Calculated properties

| Crystal | Space group | System | Theory | Remark | net magnetization [μB/atom] | experimental value |
|---|---|---|---|---|---|---|
| vanadium(IV) oxybromide (VOBr2) | Immm | - | r2SCAN+rVV10 | - | 0.25 | - |
| MnPt2Al4 | R-3m | (0001) surface, 13.5 Å slab | PBEsol+SOC | - | 0.31 | - |
| YCo2In | Pmma | (001) surface, 14.1 Å slab | HSE | - | 0.84 | - |
| Y2CoMnO6 | P21/c | - | HSE | - | 0.60 | - |
| MnAl2 | Fddd | (010) surface, 7.9 Å slab | DFT-LDA | - | 0.62 | - |
| V3Ru2Fe2 | R-3m | (0001) surface, 5.9 Å slab | GGA-PBEsol | doubtful | 0.29 | - |
| Fe2NiPt | P4/mmm | - | MS1 | - | 1.72 | - |
| hcp nickel | P63/mmc | - | WC | - | 0.60 | Ni (Fm-3m): saturation moment per atom = 0.606 μB (at absolute zero) |